| compound | case | theory | remark | result |
|---|---|---|---|---|
| non-crystalline In2O3 | O atom (bonded to 4 In; 3.52 Å from the defect) at interstitial H (charge +1; as a hydroxyl; nearest metals In at 2.9 Å, In at 2.9 Å, In at 2.9 Å, In at 3.1 Å and In at 3.1 Å) | HSE06 on r2SCAN geometries | such values missed their lab check; a learned potential made the glass | ¹⁷O C_Q -2.06 MHz |
| α-Ga2O3 | As incorporated on the Ga sublattice (As_Ga), +2 charge state, 1 × 10²⁰ defects per cm³, excluding scattering by free carriers, isotropic average | PBEsol (partly with r2SCAN force constants) + T-matrix and Boltzmann transport | the same calculation in r2SCAN missed its lab check on dopants that give free carriers; the defect's scattering is probably a little low | lattice thermal conductivity suppression (1 − κ_L/κ_L,0) at 300 K 5.4 %; 1/κ_defective − 1/κ_pristine at 300 K 3.8 m K/kW |